wurtzite ZnO (space group P63mc), Al on Zn's site next to Cu on Zn's site, charge 0; r2SCAN (remark: such values missed their lab check, which had only other elements); initial-state shift in Zn 2p core-electron binding energy (ΔCEBE) from its perfect-crystal value, for a single atom 2.6 Å from the defect center 0.10 eV; initial-state shift in Zn 2p core-electron binding energy (ΔCEBE) from its perfect-crystal value, for a single atom 2.8 Å from the defect center 0.00 eV; initial-state shift in Zn 2p core-electron binding energy (ΔCEBE) from its perfect-crystal value, for a single atom 3.5 Å from the defect center -0.12 eV; initial-state shift in Zn 2p core-electron binding energy (ΔCEBE) from its perfect-crystal value, for a single atom 4.0 Å from the defect center -0.02 eV; initial-state shift in Zn 2p core-electron binding energy (ΔCEBE) from its perfect-crystal value, for a single atom 4.1 Å from the defect center -0.09 eV; initial-state shift in Zn 2p core-electron binding energy (ΔCEBE) from its perfect-crystal value, for a single atom 4.2 Å from the defect center -0.16 eV